First-principles data

crystal	case	method	minimum Co–H distance [Å]
one Co atom on free-standing graphene with a four-atom vacancy (one C plus its three nearest neighbours removed) whose 6 rim atoms each carry one H	at the energy maximum along the penetration reaction coordinate	r²SCAN+rVV10	1.84